Calculated properties

## HfCoSi in Pnma
HSE03 results
density of states within about 0.4 eV of the Fermi energy: 0.505 states/eV per atom

## CaNi4Sb2 in No. 136, neutral nickel vacancy, 28 atoms per supercell
BLYP results
density of states within about 0.4 eV of the Fermi energy: 0.890 states/eV per atom

## Rh2RuSc4Sn in No. 166, bismuth-on-tin substitution, 1 out of 4
PBEsol results
density of states within about 0.4 eV of the Fermi energy: 0.500 states/eV per atom

## Al4Hf2ZrC6 in R-3m, Sn substituting for Al (site 1 of 2), 1 in 16
SCAN+rVV10 results
density of states within about 0.4 eV of the Fermi energy: 0.115 states/eV per atom

## AlCMoN in No. 156
PBEsol results
density of states within about 0.4 eV of the Fermi energy: 0.400 states/eV per atom

## PtSnTe4 in No. 2
LDA results
density of states within about 0.4 eV of the Fermi energy: 0.314 states/eV per atom

## CoTa2 in No. 140, arsenic-on-cobalt substitution, 1 out of 8
r2SCAN results
density of states within about 0.4 eV of the Fermi energy: 0.847 states/eV per atom

## infinite-layer CaCuO2
r2SCAN results
density of states within about 0.4 eV of the Fermi energy: 0.172 states/eV per atom

## O2Pb in No. 62, copper-on-lead substitution, 1 out of 8
PBEsol results
density of states within about 0.4 eV of the Fermi energy: 0.282 states/eV per atom
spin polarisation in the vicinity of the Fermi level: 8.50 %
total magnetization of the cell: 0.987 μ_B
maximum local spin moment: 0.361 μ_B

## Ti2FeIr in Fm-3m, neutral Ti-on-Fe antisite, 32-atom cell
r2SCAN+rVV10 results
density of states within about 0.4 eV of the Fermi energy: 0.563 states/eV per atom
spin polarisation in the vicinity of the Fermi level: 25.40 %
total magnetization of the cell: 8.009 μ_B
maximum local spin moment: 1.919 μ_B

## As2CrHf in No. 164, tantalum-on-hafnium substitution, 1 out of 8
PBEsol results
density of states within about 0.4 eV of the Fermi energy: 0.478 states/eV per atom
total magnetization of the cell: 0.001 μ_B
maximum local spin moment: 2.557 μ_B

## Al2PdPtZr2 in No. 187
HSE06 results
density of states within about 0.4 eV of the Fermi energy: 0.511 states/eV per atom

## YIrSn in Pnma, Pd substituting for Ir, 1 in 8
r2SCAN results
density of states within about 0.4 eV of the Fermi energy: 0.534 states/eV per atom

## PtCu8 in I4/mmm, neutral C interstitial, 27-atom cell
r2SCAN results
density of states within about 0.4 eV of the Fermi energy: 0.298 states/eV per atom

## Ir3Y5 in No. 9
SOGGA11 results
density of states within about 0.4 eV of the Fermi energy: 0.705 states/eV per atom

## Ca2MgP3Pt7 in No. 119, neutral calcium vacancy, 26 atoms per supercell
r2SCAN+rVV10 results
density of states within about 0.4 eV of the Fermi energy: 0.345 states/eV per atom

## Mo3NbS7Se in No. 8, neutral sulfur vacancy (site 2 of 7), 24 atoms per supercell
BEEF-vdW results
density of states within about 0.4 eV of the Fermi energy: 0.370 states/eV per atom

## BaPt2Zn4 in No. 136, palladium-on-platinum substitution, 1 out of 8
LDA results
density of states within about 0.4 eV of the Fermi energy: 0.298 states/eV per atom

## GaNTi2 in No. 194, zinc-on-gallium substitution, 1 out of 8
LDA results
density of states within about 0.4 eV of the Fermi energy: 0.430 states/eV per atom

## In3Pt2 in No. 164, mercury-on-indium substitution (11-fold site), 1 out of 18
MS-PBEl results
density of states within about 0.4 eV of the Fermi energy: 0.241 states/eV per atom

## BaBi4CaMn4 in No. 6
r2SCAN+rVV10 results
remark: not the ground state
density of states within about 0.4 eV of the Fermi energy: 0.417 states/eV per atom
spin polarisation in the vicinity of the Fermi level: 12.91 %
maximum local spin moment: 4.380 μ_B

## CaHfMg14 in No. 123
PBEsol results
density of states within about 0.4 eV of the Fermi energy: 0.575 states/eV per atom

## Fe8Hf3Mo in No. 8, neutral hafnium vacancy (next to 12 Fe, 1 Hf and 3 Mo), 36 atoms per supercell
PBEsol results
density of states within about 0.4 eV of the Fermi energy: 1.055 states/eV per atom
spin polarisation in the vicinity of the Fermi level: -5.35 %
total magnetization of the cell: 33.66 μ_B
maximum local spin moment: 1.726 μ_B

## Sr2CoCuP2 in P-6m2
HSE06 results
remark: doubtful: the run may have ended in a false, metastable or unconverged electronic or spin state
density of states within about 0.4 eV of the Fermi energy: 0.178 states/eV per atom
spin polarisation in the vicinity of the Fermi level: -66.82 %
maximum local spin moment: 1.952 μ_B